Calculated properties

Task: estimate the DFT (PBEsol) result for Mn diffusion along the coincidence interface of Cu(111) with β-Si3N4(0001) (matched at 9:1 surface cells, rotated by 0°, Si3N4 strained by -0.3% and -0.3%) (remark: the same calculation in r2SCAN missed its lab check; an idealized interface).
Answer: energy difference between substitutional Mn and the most stable state of Mn there 0.00 eV, energy of the Mn–vacancy complex on Cu sites above the most stable Mn configuration there 0.63 eV and excess energy of interstitial or interstitialcy Mn over the most favorable Mn state there 0.34 eV

Q: What does DFT (r2SCAN) give for Mn diffusion along the coincidence interface of Cu(111) with Ti-terminated TiN(111) (matched at 4:3 surface cells, rotated by 30°, TiN strained by -2.4% and -2.4%) (remark: this method missed its lab check; an idealized interface)?
A: The energy difference between substitutional Mn and the most stable state of Mn there is 0.00 eV and the energy of the Mn–vacancy complex on Cu sites above the most stable Mn configuration there is 0.88 eV.

Q: What does DFT (PBEsol) give for diffusion of Mn along the Σ11 (113)[1-10] symmetric tilt GB in fcc Cu (remark: the same calculation in r2SCAN missed its lab check)?
A: The energy difference between substitutional Mn and the most stable state of Mn there is 0.00 eV and the energy of the Mn–vacancy complex on Cu sites above the most stable Mn configuration there is 0.96 eV.